First-principles data

rev-vdW-DF2 predicts that an ordered monolayer of the sulfonic acid C8H18O3S (R-SO3H → RSO3* + H*, R = octyl, H* on a surface anion) on unmodified ZrO2(001) in the monoclinic phase (2.48 molecules per nm², 2 per cell) (remark: this kind of calculation missed its lab check; includes a rearrangement of the surface) has a film thickness from the topmost atom of the uncoated substrate to the topmost atom of the monolayer, ignoring hydrogen of 6.8 angstrom. rev-vdW-DF2 gives an ordered monolayer of the phosphonic acid C11H25O4P (R-PO(OH)2 → RPO3H* + ½ H2, R = 11-hydroxyundecyl) on clean RuAl(110) surface (3.19 molecules per nm², 2 per cell) (remark: this kind of calculation missed its lab check; r2SCAN+rVV10's magnetism here may be an artefact) a film thickness from the topmost atom of the uncoated substrate to the topmost atom of the monolayer, ignoring hydrogen of 11.2 angstrom. rev-vdW-DF2 predicts that an ordered monolayer of the thiol C8H18S (R-SH → RS* + ½ H2, R = octyl) on clean ZrN(100) surface (3.82 molecules per nm², 2 per cell) (remark: this kind of calculation missed its lab check) has a film thickness from the topmost atom of the uncoated substrate to the topmost atom of the monolayer, ignoring hydrogen of 8.9 angstrom. rev-vdW-DF2 gives an ordered monolayer of the sulfonic acid C10H5F17O3S (R-SO3H → RSO3* + ½ H2, R = 1H,1H,2H,2H-perfluorodecyl) on clean Cu(100) (2.63 molecules per nm², 1 per cell) (remark: this kind of calculation missed its lab check) a film thickness from the topmost atom of the uncoated substrate to the topmost atom of the monolayer, ignoring hydrogen of 12.3 angstrom. rev-vdW-DF2 predicts that an ordered monolayer of the carboxylic acid C5H10O2 (R-COOH → RCOO* + ½ H2, R = butyl) on clean Pd(111) (5.09 molecules per nm², 1 per cell) (remark: this kind of calculation missed its lab check; r2SCAN+rVV10's magnetism here may be an artefact) has a film thickness from the topmost atom of the uncoated substrate to the topmost atom of the monolayer, ignoring hydrogen of 7.1 angstrom. rev-vdW-DF2 predicts that an ordered monolayer of the phosphonic acid C6H7O3P (R-PO(OH)2 → RPO3H* + ½ H2, R = phenyl) on clean Ta(110) (3.72 molecules per nm², 2 per cell) (remark: this kind of calculation missed its lab check; a ring has leant over, and binds through its carbons) has a film thickness from the topmost atom of the uncoated substrate to the topmost atom of the monolayer, ignoring hydrogen of 5.3 angstrom. rev-vdW-DF2 gives an ordered monolayer of the thiol C8H18S (R-SH → RS* + ½ H2, R = octyl) on clean Re(0001) (5.08 molecules per nm², 1 per cell) (remark: this kind of calculation missed its lab check) a film thickness from the topmost atom of the uncoated substrate to the topmost atom of the monolayer, ignoring hydrogen of 11.3 angstrom. rev-vdW-DF2 gives an ordered monolayer of the alcohol C10H5F17O (R-OH → RO* + ½ H2, R = 1H,1H,2H,2H-perfluorodecyl) on clean Co(0001) (3.81 molecules per nm², 2 per cell) (remark: this kind of calculation missed its lab check) a film thickness from the topmost atom of the uncoated substrate to the topmost atom of the monolayer, ignoring hydrogen of 14.3 angstrom. rev-vdW-DF2 gives an ordered monolayer of the phosphonic acid C8H19O3P (R-PO(OH)2 → RPO3* + H2, R = octyl) on clean Pt(111) (3.75 molecules per nm², 1 per cell) (remark: this kind of calculation missed its lab check) a film thickness from the topmost atom of the uncoated substrate to the topmost atom of the monolayer, ignoring hydrogen of 10.0 angstrom. rev-vdW-DF2 predicts that an ordered monolayer of the thiol C11H24OS (R-SH → RS* + H*, R = 11-hydroxyundecyl, H* on a surface anion) on bare rutile TiO2(110) (3.49 molecules per nm², 2 per cell) (remark: this kind of calculation missed its lab check; sensitive to the slab's thickness; protons moved, so the layer isn't quite the equation's product) has a film thickness from the topmost atom of the uncoated substrate to the topmost atom of the monolayer, ignoring hydrogen of 9.6 angstrom. rev-vdW-DF2 gives an ordered monolayer of the phosphonic acid C6H7O3P (R-PO(OH)2 → RPO3H* + ½ H2, R = phenyl) on clean Ag(111) (3.97 molecules per nm², 2 per cell) (remark: this kind of calculation missed its lab check) a film thickness from the topmost atom of the uncoated substrate to the topmost atom of the monolayer, ignoring hydrogen of 6.9 angstrom. rev-vdW-DF2 gives an ordered monolayer of the thiol C8H18S (R-SH → RS* + H*, R = octyl, H* on a surface anion) on bare tetragonal SrTiO3(001), SrO-ended (4.95 molecules per nm², 3 per cell) (remark: this kind of calculation missed its lab check; protons moved, so the layer isn't quite the equation's product) a film thickness from the topmost atom of the uncoated substrate to the topmost atom of the monolayer, ignoring hydrogen of 11.3 angstrom.